Simulation summary

Crystal	Space group	Method	Energy of formation [eV per atom]
InCuSc₂O₄	P6̄m2, #187	GGA-PBEsol	-2.49